Computed values

| Formula | Case | Theory | Remark | D_0 [eV] |
|---|---|---|---|---|
| gas-phase dissociation Y(vinyl)Cl2 → Y(vinyl)Cl + Cl | - | PBE0-D3(BJ)//ωB97X-D3(BJ) | not checked against measurements | 5.30 |
| loss of SiCl3 from Ga(SiCl3)Cl2 to give GaCl2 in the gas phase | - | PBE0-D3(BJ)//ωB97X-D3(BJ) | not checked against measurements | 2.76 |
| the gas-phase dissociation BMe(NH3) → BMe + NH3 | - | CCSD(T)//ωB97X-D3(BJ) | not checked against measurements | 0.27 |
| gas-phase dissociation Al(nPr)Cl → Al(nPr) + Cl | - | PBE0-D3(BJ)//ωB97X-D3(BJ) | not checked against measurements | 3.82 |
| gas-phase dissociation Ni(CO)2(SMe2) → Ni(CO)2 + Me2S | - | ωB97M-V//ωB97X-D3(BJ) | not checked against measurements | 1.07 |
| gas-phase dissociation SiH3(OSiMe3) → SiH3 + OSiMe3 | - | CCSD(T)//ωB97X-D3(BJ) | not checked against measurements | 5.56 |
| loss of OAc from SiCl3(OAc) to give SiCl3 in the gas phase | - | B2GP-PLYP-D3(BJ)//ωB97X-D3(BJ) | not checked against measurements | 4.94 |
| the gas-phase dissociation GaMe(OH)2 → Ga(OH)2 + CH3 | - | ωB97M-V//ωB97X-D3(BJ) | not checked against measurements | 3.25 |
| gas-phase dissociation TaEtCl4 → TaEtCl3 + Cl | - | PBE0-D3(BJ)//ωB97X-D3(BJ) | not checked against measurements | 3.86 |
| gas-phase dissociation ZnEtI → ZnEt + I | - | CCSD(T)//ωB97X-D3(BJ) | not checked against measurements | 3.46 |
| vapor-phase elimination of atomic Br from SbF2Br to give SbF2 | - | PBE0-D3(BJ)//ωB97X-D3(BJ) | not checked against measurements | 3.05 |
| gas-phase dissociation Si(OMe) → Si + OCH3 | - | B2GP-PLYP-D3(BJ)//ωB97X-D3(BJ) | not checked against measurements | 4.54 |
| gas-phase dissociation Ru(chd)(CO) → Ru(chd) + CO | chd: 1,3-cyclohexadiene | ωB97M-V//ωB97X-D3(BJ) | not checked against measurements; far from the other functionals | 2.11 |
| loss of SiH3 from Al(SiH3)2 to give Al(SiH3) in the gas phase | - | r2SCAN-D4//ωB97X-D3(BJ) | not checked against measurements | 1.87 |
| vapor-phase elimination of atomic F from ZrOF to give ZrO | - | ωB97M-V//ωB97X-D3(BJ) | not checked against measurements; a ground state's spin is unsure; spin-contaminated | 6.28 |
| loss of NH2 from SnF2(NH2) to give SnF2 in the gas phase | - | ωB97M-V//ωB97X-D3(BJ) | not checked against measurements | 1.03 |
| vapor-phase elimination of atomic Br from CrBr2 to give CrBr | - | ωB97M-V//ωB97X-D3(BJ) | not checked against measurements | 3.09 |
| loss of PF3 from Pd(PF3)3 to give Pd(PF3)2 in the gas phase | - | ωB97M-V//ωB97X-D3(BJ) | not checked against measurements | 0.96 |
| gas-phase dissociation GeHMe2 → GeMe2 + H | - | PBE0-D3(BJ)//ωB97X-D3(BJ) | not checked against measurements; a structure keeps a stray imaginary mode | 2.31 |
| vapor-phase elimination of atomic O from RuO4 to give RuO3 | - | CCSD(T)//ωB97X-D3(BJ) | not checked against measurements; some of this molecule's thresholds have a large triples correction | 3.89 |
| the gas-phase dissociation (CF3)2CHOH → (CF3)2COH + H | parent molecule: hexafluoroisopropanol | PBE0-D3(BJ)//ωB97X-D3(BJ) | not checked against measurements | 3.86 |
| gas-phase dissociation PH2(OSiMe3) → PH2 + OSiMe3 | - | B2GP-PLYP-D3(BJ)//ωB97X-D3(BJ) | not checked against measurements | 3.97 |
| vapor-phase elimination of atomic I from BiI3 to give BiI2 | - | CCSD(T)//ωB97X-D3(BJ) | not checked against measurements | 1.82 |
| gas-phase dissociation SiCl2(SMe) → SiCl(SMe) + Cl | - | PBE0-D3(BJ)//ωB97X-D3(BJ) | not checked against measurements | 2.97 |
| gas-phase dissociation RuMeCl → RuCl + CH3 | - | ωB97M-V//ωB97X-D3(BJ) | not checked against measurements; a ground state's spin is unsure | 2.06 |
| vapor-phase elimination of atomic O from IrOBr3 to give IrBr3 | - | B2GP-PLYP-D3(BJ)//ωB97X-D3(BJ) | not checked against measurements | 4.43 |
| loss of SiH3O from InCl2(OSiH3) to give InCl2 in the gas phase | - | r2SCAN-D4//ωB97X-D3(BJ) | not checked against measurements | 3.43 |
| gas-phase dissociation InMe3(OMe2) → InMe3 + Me2O | - | B2GP-PLYP-D3(BJ)//ωB97X-D3(BJ) | not checked against measurements | 0.56 |
| vapor-phase elimination of atomic Br from WCl3Br2 to give WCl3Br | - | PBE0-D3(BJ)//ωB97X-D3(BJ) | not checked against measurements | 2.14 |
| fragmentation of TiI into titanium and iodine atoms in the vapor phase | - | CCSD(T)//ωB97X-D3(BJ) | not checked against measurements; includes a large, rough spin-orbit shift; a ground state's spin is unsure | 2.76 |
| gas-phase dissociation Nb(OMe)3 → Nb(OMe)2 + OCH3 | - | B2GP-PLYP-D3(BJ)//ωB97X-D3(BJ) | not checked against measurements | 4.21 |
| gas-phase dissociation Ir(Me-amd)(C2H4)2 → Ir(Me-amd)(C2H4) + C2H4 | Me-amd: N,N'-dimethylacetamidinato | B2GP-PLYP-D3(BJ)//ωB97X-D3(BJ) | not checked against measurements | 2.29 |